First-principles data

At the RPBE//rev-vdW-DF2 level, CH2CH2I/Ir(111) with 3.1 acac nm⁻² preadsorbed (1.61 nm² cell, acac: acetylacetonate) (remark: the same calculation in rev-vdW-DF2 missed its lab check on clean surfaces; the layer rearranges into a higher form than its reference, and a lower one may exist; an adsorbed state may be short-lived; the layer has a lower arrangement that the search missed; the search may have missed a lower arrangement of the layer; the clean surface's cell may differ in width) shows a weakening of adsorption relative to the clean surface (positive if weaker) of 1.28 eV.
At the r2SCAN+rVV10//rev-vdW-DF2 level, AlH(CH3)2 adsorbed on Al/Rh-terminated RhAl(110) precovered with 3.0 CH2CHCH2 per nm² (1.01 nm² cell) (remark: the same calculation in rev-vdW-DF2 missed its lab check on clean surfaces; a bond is so stretched that an adsorbate may be little more than its pieces) shows a weakening of adsorption relative to the clean surface (positive if weaker) of -0.04 eV.
According to RPBE//rev-vdW-DF2, AlH(CH3)2 adsorbed on the CH3O-precovered Al-terminated Al3Ta(110) surface (8.6 CH3O/nm²) (1.4 nm² cell) (remark: the same calculation in rev-vdW-DF2 missed its lab check on clean surfaces; the surface itself rearranges; the layer rearranges into a higher form than its reference, and a lower one may exist; an adsorbed state may be short-lived; the layer has a lower arrangement that the search missed; it binds differently on the clean surface) has a weakening of adsorption relative to the clean surface (positive if weaker) of 1.54 eV.
According to r2SCAN+rVV10//rev-vdW-DF2, Cu(Me-amd) adsorbed on Al-terminated θ-CuAl2(001) precovered with 2.2 Me-amd per nm² (1.83 nm² cell, Me-amd: N,N'-dimethylacetamidinate) (remark: the same calculation in rev-vdW-DF2 missed its lab check on clean surfaces; the surface itself rearranges; it may split as it lands; an adsorbed state may be short-lived; the layer has a lower arrangement that the search missed; the clean surface's cell may differ in width) has a weakening of adsorption relative to the clean surface (positive if weaker) of 0.00 eV.
At the optB88-vdW//rev-vdW-DF2 level, Sc(Me-amd)3 adsorbed on Al/Sc-terminated Al3Sc(111) precovered with 6.9 CH3 per nm² (2.03 nm² cell, Me-amd: N,N'-dimethylacetamidinate) (remark: the same calculation in rev-vdW-DF2 missed its lab check on clean surfaces; it binds differently on the clean surface) shows a weakening of adsorption relative to the clean surface (positive if weaker) of 1.55 eV.
At the optB88-vdW//rev-vdW-DF2 level, SiH2I2 adsorbed on Si-terminated NbSi2(10-12) precovered with 16.3 F per nm² (1.53 nm² cell) (remark: the same calculation in rev-vdW-DF2 missed its lab check on clean surfaces; the surface itself rearranges; it may split as it lands; an adsorbate has partly split; an adsorbed state may be short-lived; the layer has a lower arrangement that the search missed; may include a further rebuilding of the surface; it binds differently on the clean surface) shows a weakening of adsorption relative to the clean surface (positive if weaker) of 0.93 eV.
According to r2SCAN+rVV10//rev-vdW-DF2, a HI adsorbate on Si-terminated Mo3Si(110) bearing 5.9 I atoms nm⁻² (1.35 nm² cell) (remark: the same calculation in rev-vdW-DF2 missed its lab check on clean surfaces; an adsorbed state may be short-lived; it binds differently on the clean surface) has a weakening of adsorption relative to the clean surface (positive if weaker) of 0.33 eV.
According to r2SCAN+rVV10//rev-vdW-DF2, Ru(hfac)2(CO)2 adsorbed on Ru(0001) precovered with 12.6 Si per nm² (1.59 nm² cell, hfac: hexafluoroacetylacetonate) (remark: the same calculation in rev-vdW-DF2 missed its lab check on clean surfaces; an adsorbed state may be short-lived; the layer has a lower arrangement that the search missed; the search may have missed a lower arrangement of the layer; the clean surface was searched harder than the layer) has a weakening of adsorption relative to the clean surface (positive if weaker) of 2.97 eV.
According to rev-vdW-DF2, MoBr4 adsorbed at 6.5 CH3 nm⁻² precoverage on the Si-terminated tetragonal MoSi2(112) surface (1.24 nm² cell) (remark: this method missed its lab check on clean surfaces; the surface itself rearranges; the layer rearranges into a higher form than its reference, and a lower one may exist; an adsorbed state may be short-lived; it may split as it lands; the layer has a lower arrangement that the search missed; may include a further rebuilding of the surface; it binds differently on the clean surface) has a weakening of adsorption relative to the clean surface (positive if weaker) of 2.87 eV.
According to r2SCAN+rVV10//rev-vdW-DF2, Mo(C6H6)2 adsorbed on Mo(321) already carrying 10.8 NH adsorbates per square nanometre (1.67 nm² cell) (remark: the same calculation in rev-vdW-DF2 missed its lab check on clean surfaces; an adsorbed state may be short-lived; it may split as it lands; an adsorbate's ring lies on the surface, and has nearly left its metal; it binds differently on the clean surface) has a weakening of adsorption relative to the clean surface (positive if weaker) of 5.13 eV.
At the rev-vdW-DF2 level, chd adsorbed on Rh(111) precovered with 1.9 (MeCp) per nm² (1.57 nm² cell, chd: 1,3-cyclohexadiene) (remark: this method missed its lab check on clean surfaces; the clean surface's cell may differ in width) shows a weakening of adsorption relative to the clean surface (positive if weaker) of 0.25 eV.
According to optB88-vdW//rev-vdW-DF2, AlI3 on Al/Ni-terminated NiAl(110) with 3.0 Me-amd nm⁻² preadsorbed (1.64 nm² cell, Me-amd: N,N'-dimethylacetamidinate) (remark: the same calculation in rev-vdW-DF2 missed its lab check on clean surfaces; a pose with a barely broken bond is lower; an adsorbed state may be short-lived; it may split as it lands; the clean surface's cell may differ in width; it binds differently on the clean surface) has a weakening of adsorption relative to the clean surface (positive if weaker) of 1.32 eV.
At the r2SCAN+rVV10//rev-vdW-DF2 level, SiH2Cl* on Ni/Si-terminated NiSi(111) with 1.9 EtCp/nm² (1.54 nm² cell) (remark: the same calculation in rev-vdW-DF2 missed its lab check on clean surfaces; the clean surface's cell may differ in width) shows a weakening of adsorption relative to the clean surface (positive if weaker) of -0.02 eV.
At the rev-vdW-DF2 level, Co(acac)3 adsorbed on Co/Si-terminated CoSi(100) precovered with 1.3 acac per nm² (1.56 nm² cell, acac: acetylacetonate) (remark: this method missed its lab check on clean surfaces; it binds differently on the clean surface) shows a weakening of adsorption relative to the clean surface (positive if weaker) of 1.24 eV.
According to r2SCAN+rVV10//rev-vdW-DF2, Co(iPr-dad)2 adsorbed on Si-terminated CoSi2(111) precovered with 6.1 Co per nm² (1.49 nm² cell, iPr-dad: 1,4-diisopropyl-1,4-diazabutadiene) (remark: the same calculation in rev-vdW-DF2 missed its lab check on clean surfaces; may include the slab's own magnetism; it binds differently on the clean surface) has a weakening of adsorption relative to the clean surface (positive if weaker) of -1.80 eV.
At the RPBE//rev-vdW-DF2 level, IrCl3 adsorbed on Si-terminated IrSi(011) (axes b < a < c) precovered with 7.6 Cl per nm² (1.57 nm² cell) (remark: the same calculation in rev-vdW-DF2 missed its lab check on clean surfaces; the layer rearranges into a higher form than its reference, and a lower one may exist; an adsorbed state may be short-lived; a bond is so stretched that an adsorbate may be little more than its pieces; it may split as it lands) shows a weakening of adsorption relative to the clean surface (positive if weaker) of 3.15 eV.
According to rev-vdW-DF2, SiH3N(CH3)2 adsorbate on RuSi(110) in the CsCl structure, terminated by both Ru and Si, carrying 12.3 preadsorbed O per nm² (0.97 nm² cell) (remark: this method missed its lab check on clean surfaces; the surface itself rearranges; the layer rearranges into a lower form than its reference; an adsorbed state may be short-lived; it may split as it lands; the search may have missed a lower arrangement of the layer; may include a further rebuilding of the surface; it binds differently on the clean surface) has a weakening of adsorption relative to the clean surface (positive if weaker) of 1.66 eV.
At the optB88-vdW//rev-vdW-DF2 level, TiCl4 adsorbed on Al-terminated Al3Ti(110) precovered with 5.7 C2H5 per nm² (1.4 nm² cell) (remark: the same calculation in rev-vdW-DF2 missed its lab check on clean surfaces; it binds differently on the clean surface) shows a weakening of adsorption relative to the clean surface (positive if weaker) of 1.85 eV.
At the RPBE//rev-vdW-DF2 level, SiH3SiHSiH3 adsorbed on Si-terminated MnP-type RhSi(011) (axes b < a < c) precovered with 4.4 CH2CHCH2 per nm² (1.58 nm² cell) (remark: the same calculation in rev-vdW-DF2 missed its lab check on clean surfaces; the layer rearranges into a higher form than its reference, and a lower one may exist; a pose with a barely broken bond is lower; an adsorbed state may be short-lived; an adsorbate has partly split) shows a weakening of adsorption relative to the clean surface (positive if weaker) of 2.86 eV.
At the optB88-vdW//rev-vdW-DF2 level, SiH3SiH2 adsorbed on Ni-terminated δ-Ni2Si(100) (axes b < a < c) precovered with 2.9 PF3 per nm² (1.05 nm² cell) (remark: the same calculation in rev-vdW-DF2 missed its lab check on clean surfaces; the layer rearranges into a higher form than its reference, and a lower one may exist; a bond is so stretched that an adsorbate may be little more than its pieces) shows a weakening of adsorption relative to the clean surface (positive if weaker) of 0.18 eV.
At the rev-vdW-DF2 level, TiI4 adsorbed on Al-terminated γ-TiAl(110) precovered with 3.7 CH3CH(CH2)CH3 per nm² (1.37 nm² cell) (remark: this method missed its lab check on clean surfaces; the surface itself rearranges; an adsorbed state may be short-lived; may include a further rebuilding of the surface; it binds differently on the clean surface) shows a weakening of adsorption relative to the clean surface (positive if weaker) of 0.21 eV.
At the optB88-vdW//rev-vdW-DF2 level, TaF5 adsorbed on Si-terminated TaSi2(10-12) precovered with 6.5 CH3 per nm² (1.53 nm² cell) (remark: the same calculation in rev-vdW-DF2 missed its lab check on clean surfaces; the surface itself rearranges; it binds differently on the clean surface) shows a weakening of adsorption relative to the clean surface (positive if weaker) of 0.26 eV.
According to optB88-vdW//rev-vdW-DF2, AlH3(N(CH3)3) adsorbed on Al/Co-terminated CoAl(110) precovered with 3.3 PF3 per nm² (0.91 nm² cell) (remark: the same calculation in rev-vdW-DF2 missed its lab check on clean surfaces; it may split as it lands) has a weakening of adsorption relative to the clean surface (positive if weaker) of -0.08 eV.